First-principles data

r2SCAN+rVV10 predicts that the band of the antisymmetric C-H stretch of CH3 bonded to N (the lower in wavenumber of 2 such; 2 modes per cell) at the reacting site after the step SiMe3(NMe2) → SiMe3* + NMe2* on Ru(0001) with a (2×2) O adlayer at quarter-monolayer coverage in hcp hollows (supercell cross-section 1.0 nm²) (remark: such values missed their lab check in r2SCAN+rVV10; the product may have lower forms) has a harmonic wavenumber (intensity-weighted mean) of 3033 cm-1, an anharmonic wavenumber (Morse estimate) of 2901 cm-1 and a harmonic wavenumber with D in place of H of 2247 cm-1. HSE06 at r2SCAN's lattice predicts that Al on Ti's site next to N on O's site in anatase TiO2 (I41/amd) (charge +1, C1 but nearly Cs symmetry, local vibrational mode: the only one, mainly a stretch of O-N) (remark: its lab check passed, but had no case like this) has a harmonic wavenumber of 1234 cm-1. DFT (r2SCAN) gives the Cu–S complex (Cu(Zn)–S(O)) in wurtzite ZnO (P6_3mc) (charge +2, C1 symmetry, local vibrational mode: the 2nd highest of 3 found about its light atoms, in a phonon gap) (remark: its lab check passed, but had no case like this) a harmonic wavenumber of 297 cm-1 and a harmonic wavenumber (³⁴S in place of ³²S at the defect's S) of 291 cm-1. PBEsol at r2SCAN's lattice predicts that the Si–Sr complex (Si(La)–Sr(La)) in hexagonal La2O3 (P-3m1) (charge -2, C1 symmetry, local vibrational mode: the highest of 2, mainly a stretch of O-Si) (remark: its lab check passed, but had no case like this; the structure may be metastable in r2SCAN) has a harmonic wavenumber of 668 cm-1. PBEsol at r2SCAN's lattice predicts that Li on Zn's site next to a vacancy of Se in zinc-blende ZnSe (F-43m) (charge +1, C3v symmetry, local vibrational mode: the only one, 2-fold degenerate) (remark: the structure may be metastable in r2SCAN) has a harmonic wavenumber (64-site cell, one k-point) of 427 cm-1. DFT (r2SCAN) gives the Hf–Si complex (Hf(Ge)–Si(Ge)) in α-quartz GeO2 (charge 0, C1 symmetry, local vibrational mode: the highest of 9) (remark: its lab check passed, but had no case like this; may lie within the host's longitudinal optical band) a harmonic wavenumber of 1042 cm-1, a harmonic wavenumber (³⁰Si in place of ²⁸Si at the defect's Si) of 1033 cm-1 and a harmonic wavenumber (¹⁸O in place of ¹⁶O at an O 1.62 Å from the defect's Si) of 1034 cm-1. rev-vdW-DF2 gives the band of the bend of CH bonded to two C and three Mo (mixed with the C-C stretch of C bonded to three C and Mo; the 4th highest in wavenumber of 4 such; one mode per cell) at the reacting site after the step Pt(MeCp)Me3 → Pt(MeCp)Me2* + Me* on bare Mo(110) (1.1 nm² cell) (remark: such values missed their lab check in r2SCAN+rVV10; other bonds also changed, which the equation doesn't show; the product may have lower forms) a harmonic wavenumber of 897 cm-1. HSE06 at r2SCAN's lattice predicts that the C–Mg complex (C(Al)–Mg(Al)) in corundum (Al2O3) (charge -1, C1 symmetry, local vibrational mode: the 2nd highest of 2) (remark: its lab check passed, but had no case like this) has a harmonic wavenumber of 1093 cm-1.